DFT results

compound & symmetry & case & method & result \\
\hline
behierite (tantalum borate) & - & - & HSE06 with spin-orbit coupling & band gap by HSE06 with spin-orbit coupling 5.25 eV; topological band gap by HSE06 0.00 eV \\
Cs4OTl2 & No. 166 & spins: c & HSE06 with spin-orbit coupling, spins along c & band gap by HSE06 with spin-orbit coupling 0.51 eV; inversion energy by HSE06 (negative if inverted) 0.54 eV \\
AlS (aluminum monosulfide) & No. 160 & - & HSE06 with spin-orbit coupling & band gap by HSE06 with spin-orbit coupling 2.15 eV \\
Be2Te3Zn & No. 9 & - & HSE06 with spin-orbit coupling & band gap by HSE06 with spin-orbit coupling 2.46 eV \\
m-gallium telluride & - & - & HSE06 with spin-orbit coupling & band gap by HSE06 with spin-orbit coupling 1.62 eV; inversion energy by HSE06 (negative if inverted) 1.65 eV \\
Se4Sn3Sr & No. 6 & - & HSE06 with spin-orbit coupling & band gap by HSE06 with spin-orbit coupling 0.13 eV \\
ordered Mg0.2Cd0.8O & No. 82 & - & HSE06 with spin-orbit coupling & band gap by HSE06 with spin-orbit coupling 1.62 eV; inversion energy by HSE06 (negative if inverted) 1.62 eV \\
Si2Se & Pmmn & - & HSE06 with spin-orbit coupling & band gap by HSE06 with spin-orbit coupling 0.20 eV; inversion energy by HSE06 (negative if inverted) 0.20 eV; topological band gap by HSE06 0.00 eV \\
BiMoO4 & No. 63 & - & HSE06 with spin-orbit coupling, spins along c & band gap by HSE06 with spin-orbit coupling 0.00 eV \\
NiSSc2 & No. 63 & - & HSE06 with spin-orbit coupling & band gap by HSE06 with spin-orbit coupling 0.00 eV \\
SSb2Sn2Te4 & No. 164 & - & HSE06 with spin-orbit coupling & band gap by HSE06 with spin-orbit coupling 0.15 eV; inversion energy by HSE06 (negative if inverted) -0.15 eV \\
Al3CTa5 & No. 193 & - & HSE06 with spin-orbit coupling & band gap by HSE06 with spin-orbit coupling 0.00 eV; inversion energy by HSE06 (negative if inverted) -0.67 eV \\